{"compound": "Mg3Cu3S4Te2", "space_group": "P3m1", "system": "at 2 GPa", "method": "GGA-PBEsol", "volume [Å³/atom]": 21.2}